Formula & Space group & Theory & Result & experiment \\
\hline
Cu$_2$GaAlO$_4$ & P$\bar{3}$m1, trigonal & MACE-MPA-0 (machine-learned potential) & elastic stiffness coefficient c$_{44}$ 35.17 GPa; ν$_{VRH}$ 0.314; longitudinal acoustic velocity (polycrystalline average) 6.563 km/s; transverse elastic wave velocity in the polycrystal 3.418 km/s; Θ$_D$ (elastic) 514.1 K & - \\
wurtzite AlP & P63mc & GFN1-xTB (tight binding) & elastic stiffness coefficient c$_{44}$ 30.81 GPa; ν$_{VRH}$ 0.272; Vickers hardness predicted by an empirical model 5.593 GPa; longitudinal acoustic velocity (polycrystalline average) 7.265 km/s; transverse elastic wave velocity in the polycrystal 4.069 km/s; Θ$_D$ (elastic) 484.8 K & AlP (F-43m): microindentation hardness 5.5 GPa, Debye temperature 687 K (300 K) \\